Calculated properties

r2SCAN run on TaPt2 [Immm, no. 71] finished: heat of formation = -0.8 eV atom⁻¹
HSE06 run on NaLi2Ba4AgB4S12 [Pc, no. 7] finished: heat of formation = -1.3 eV atom⁻¹
r2SCAN run on RbBiNb4O12 [R3, no. 146] finished: heat of formation = -2.6 eV atom⁻¹
r2SCAN run on Nb3Be2Si2 [Immm, no. 71] finished: heat of formation = -0.6 eV atom⁻¹
r2SCAN+rVV10 run on indium monotelluride (InTe) [P6_3/mmc, no. 194] finished: heat of formation = -0.4 eV atom⁻¹; vs lab value: InTe (I4/mcm): formation enthalpy -17.2 kcal/mol (298 K)
r2SCANh run on cubic germanium monotelluride finished: heat of formation = 0.0 eV atom⁻¹; vs lab value: GeTe (R3m): formation enthalpy -32.64 kJ/mol (298 K)
r2SCAN run on KHg2AlTe4 [P3_121, no. 152] finished: heat of formation = -0.6 eV atom⁻¹
r2SCAN run on In2Ga3O6N [P3m1, no. 156] finished: heat of formation = -1.7 eV atom⁻¹